DFT results

BaSi6N8O [Imm2, No. 44] | DFT (PBEsol) (remark: without LO-TO splitting) | top zone-centre optical mode: 1123 cm⁻¹
TiGaSi [Cmcm, No. 63], -2.4% biaxial strain in the (001) plane | r2SCAN meta-GGA (remark: without LO-TO splitting) | top zone-centre optical mode: 413 cm⁻¹
Mg3Ir2PtIn3 [P-62m] | DFT (PBEsol) (remark: without LO-TO splitting) | top zone-centre optical mode: 318 cm⁻¹
Mn2Ge [P63/mmc, No. 194], +1% biaxial strain in the (0001) plane, other dimensions held | DFT (PBEsol) (remark: without LO-TO splitting) | top zone-centre optical mode: 291 cm⁻¹